Computed values

When rhombohedral Ge<sub>2</sub>NiPtTi<sub>2</sub> (R3m, No. 160) is calculated with LDA, the average electron effective mass is 2.50 m_e. We ran PBE0@PBE on a 2D form of monoclinic MoO<sub>6</sub>W (Pm, No. 6) (2 layers) and found that its computed electronic band gap is 2.9 eV.